DFT results

| crystal | space group | system | method | remark | result | experimental value |
|---|---|---|---|---|---|---|
| Nb₃MoRu₂ | P4/mmm, tetragonal | - | LAK | doubtful: it includes the strain energy of another functional's geometry | enthalpy of formation -0.24 eV atom⁻¹ | - |
| magnesium carbodiimide | R-3m, rhombohedral | -2% uniaxial strain along [11-20] | DD-r2SCANH | - | computed band-gap energy 6.32 eV | - |
| TaNbRu₄Ni₂ | I4/mmm, tetragonal | - | HSE06 | without LO-TO splitting | highest phonon wavenumber at q = 0 (without LO–TO splitting) 264 cm⁻¹ | - |
| gallium(III) phosphide | P-6m2, hexagonal | - | r²SCAN | - | enthalpy of formation 0.15 eV atom⁻¹ | GaP (sphalerite, F-43m): formation enthalpy -24.8 kcal/mol (298 K, from cell with red phosphorus, emf) |